TaNbO5 (Pmm2), +2% biaxial strain in the (001) plane
functional: PBE
electron band mass: 0.56 m_0

trigonal ordered AlTe0.25Se0.5S0.25 (P3m1), +1.6% strain applied along the [1-100] axis
functional: LDA
electron band mass: 0.44 m_0

monoclinic Nb2 O10 Ta1 V1 (Pm), at a pressure of 3 GPa
functional: PBE
electron band mass: 1.72 m_0

monoclinic O5 W1 Zr1 (Pm), +2% (001) biaxial strain
functional: GLLB-SC
remark: doubtful
electron band mass: 0.89 m_0

orthorhombic ordered PbHf0.5Ti0.5S3 (Pmm2), at a pressure of 6 GPa
functional: r2SCAN
remark: doubtful
electron band mass: 0.45 m_0

tetragonal B1 Ga1 Sb2 (P-4m2)
functional: TASK
remark: doubtful
electron band mass: 0.07 m_0

tetragonal ordered SrHf0.5Ti0.5O3 (P4/mmm), +3% (110) biaxial strain
functional: PBE
electron band mass: 0.72 m_0

cubic perovskite CsGeCl3
functional: PBEsol
electron band mass: 0.12 m_0

tetragonal ordered Sn0.2Si0.8C (I-4m2), -1.5% (100) biaxial strain
functional: GFN1-xTB (tight binding)
electron band mass: 0.44 m_0

ZrTi3O8 (C222), +3% uniaxial strain along [001]
functional: GFN1-xTB (tight binding)
remark: doubtful
electron band mass: 1.31 m_0

WMo3S6Se2 (Cm), at 6 GPa
functional: LDA
remark: doubtful
electron band mass: 0.44 m_0

BaSrHf2O6 (Imm2)
functional: PBE
electron band mass: 0.59 m_0

HfGe4SiN8 (C2/m), -2.25% uniaxial strain along [001], other dimensions held
functional: PBE
electron band mass: 0.26 m_0

rhombohedral Ge1 N4 Si2 (R3m)
functional: PBEsol
electron band mass: 0.37 m_0

monoclinic Ag3 Na3 Se4 Tl2 (Cm)
functional: AM05
electron band mass: 0.58 m_0

orthorhombic As1 Ga7 P6 (Imm2), uniaxially strained by +2% along [100], zero transverse strain
functional: PBE
electron band mass: 0.08 m_0

RbO4Cl (Cmcm)
functional: PBEsol
electron band mass: 0.61 m_0

monoclinic ordered CuAlS0.5Se1.5 (C2)
functional: LDA
electron band mass: 0.14 m_0

trigonal ordered In0.25Ga0.75Te0.25Se0.75 (P3m1)
functional: PBE+D3(BJ)
electron band mass: 0.08 m_0

tetragonal Bi1 Na1 O6 Ti2 (P4mm), +1.5% (001) biaxial strain
functional: LDA
remark: doubtful
electron band mass: 0.79 m_0

AlGa3N4 (P3m1), -2.25% uniaxial strain along [11-20], other dimensions held
functional: PBEsol
electron band mass: 0.21 m_0

B3 AlSb, +1.2% (111) biaxial strain
functional: PBEsol
electron band mass: 0.16 m_0
experiment: unstrained AlSb (F-43m): electron mass 0.29 m_e (conductivity, X minima)

alpha-NaS (P-62m)
functional: PBEsol
electron band mass: 0.35 m_0

rhombohedral As6 Ga7 P1 (R3)
functional: PBEsol
electron band mass: 0.04 m_0